Calculated properties

rev-vdW-DF2 run on ordered WS0.5Se1.5 in No. 156, P_{Se} center (site 2 of 3), 1 in every 12 substituted finished: calculated largest energy gap near the Fermi level = 0.711 eV, calculated energy gap between occupied and unoccupied states = 0.000 eV
DFT-PBE run on SnS2 in No. 122, neutral V_{S} center, simulation box of 30 atoms finished: average outward relaxation of the first-neighbor shell around the defect = -0.333 Å, maximum host-atom displacement Δr_max = 0.565 Å
DFT-r2SCAN run on ZnCdO2 in P-4m2 finished: B_0 = 127 GPa
DFT-PBE run on ordered Zr0.25Ti0.75N in No. 65, neutral N_{i} center, simulation box of 32 atoms finished: DOS within ~0.4 eV of E_F = 0.385 states/eV per atom
DFT-PBEsol run on SnGeSi in C2/m, (001) surface, 10.7 Å film, hydrogen-capped finished: CBM depth below vacuum = 4.03 eV
SCAN run on Al2PSb in R3m, (11-20) surface, 8.2 Å film (remark: doubtful: it includes the strain energy of another functional's geometry) finished: surface formation energy = 0.68 J/m2
RPBE run on Rb2CdHgF6 in Fm-3m finished: heat of formation = -2.47 eV/atom
DFT (LDA) run on (110)-oriented RuNiAl2 surface in No. 123, d_slab = 10.5 Å finished: DOS within ~0.2 eV of E_F = 0.556 states/eV per atom
DFT-PBEsol run on Fe2CoMn2 in No. 107, neutral V_{Mn} center (next to 4 Co and 4 Fe), simulation box of 25 atoms finished: average outward relaxation of the first-neighbor shell around the defect = -0.034 Å, maximum host-atom displacement Δr_max = 0.044 Å
DFT-r2SCAN run on AuGa2 in Fm-3m, neutral H interstitial, 24-atom cell finished: DOS within ~0.4 eV of E_F = 0.257 states/eV per atom
MEAM (force field) run on (0001)-oriented hcp Ti surface, d_slab = 20.9 Å finished: surface formation energy = 2.14 J/m2 [measured: Ti (P63/mmc): mean surface energy 1.7 J/m²]
DFT-PBEsol run on MgSiO3, (100) film, about 10 Å thick (on the ordered crystal's own axes), with Sn for the outermost Si finished: IP = 6.42 eV
DFT-r2SCAN run on H4MnO2BrCl in No. 8 (remark: not the ground state) finished: net magnetization = 0.56 μB/atom
PET-OMat-S (machine-learned potential) run on Mo2WS5Se in No. 156, substitutional vanadium on the tungsten site, 1 in every 4 substituted (remark: doubtful: it includes the strain energy of another functional's geometry) finished: substitution energy = -0.30 eV
DFT (LDA) run on (11-20)-oriented GaAlNP surface in No. 156, d_slab = 3.5 Å (remark: doubtful: it includes the strain energy of another functional's geometry) finished: surface formation energy = 0.60 J/m2
DFT (LDA) run on InAlO3 in No. 161, neutral F_{i} center, simulation box of 40 atoms finished: net spin magnetization integrated over the cell = 0.994 μB, largest local spin magnetic moment μ_spin = 0.156 μB